compound & symmetry & system & theory & strain normal to the (0001) plane [%] \\
\hline
Ge2SiC & P3m1 & -1.5% biaxial strain in the (0001) plane & GGA-PBE & 0.593 \\
CrMo2Ta3N6 & P3m1 & +1% biaxial strain in the (0001) plane & GGA-PBEsol & -0.448 \\
VSSe & P3m1 & -0.8% biaxial strain in the (0001) plane & PBE+D3(BJ) & 0.620 \\
ordered Mg0.25Zn0.75O & P3m1 & -3% biaxial strain in the (0001) plane & GGA-PBE & 2.738 \\
Al10MoNi & P312 & -1% biaxial strain in the (0001) plane & GGA-PBE & 1.023 \\
Zn2MgO3 & P-3m1 & +4.5% biaxial strain in the (0001) plane & GGA-PBEsol & -3.161 \\
TiZrS4 & P-3m1 & +1.2% biaxial strain in the (0001) plane & r2SCAN+D3(BJ) & -0.525 \\
TaNb6N7 & P-6m2 & -2.4% biaxial strain in the (0001) plane & GGA-PBE & 0.946 \\
Ge3Bi2Te6 & R3m & +1% biaxial strain in the (0001) plane & r2SCAN+rVV10 & -1.148 \\
ordered In0.4Ga0.6As & R3m & +2% biaxial strain in the (0001) plane & GGA-PBE & -0.942 \\
WNbS4 & P-6m2 & +1.5% biaxial strain in the (0001) plane & PBE+D3(BJ) & -0.313 \\
ordered Ga0.5Al0.5N & P3m1 & -2% biaxial strain in the (0001) plane & GGA-PBE & 0.939 \\